Q: What does r²SCAN ΔSCF on r²SCAN+rVV10 geometries give for a surface As atom (bonded to 3 In, and to Hf of the adsorbate; 0.2 Å below the adsorbate-free surface's top heavy atom) beside the adsorbed product of the step Hf(NMe2)4 → Hf(NMe2)3* + NMe2* on bare InAs(110) (coverage 0.64 per nm²) (remark: its lab check passed, but had no case like this; its calibration, in a metal, may not carry over; the product may have lower forms)?
A: The As 3d5/2 binding energy (referenced to the vacuum level of the adsorbate-free surface, calibrated to one measured line) is 45.30 eV.

Task: estimate the PBEsol ΔSCF on r²SCAN+rVV10 geometries result for a surface As atom (bonded to In, and to 2 O of the adsorbate; 0.5 Å above the adsorbate-free surface's top heavy atom) beside reacted O3 (split into O2 (on As and Ga) and O (on As and Ga)) on bare In0.5Ga0.5As(110) (coverage 0.69 per nm²) (remark: its lab check passed, but had no case like this; the alloy is an ordered stand-in; its calibration, in a metal, may not carry over; other products may be lower).
Answer: As 3d5/2 binding energy (referenced to the vacuum level of the adsorbate-free surface, calibrated to one measured line) 47.32 eV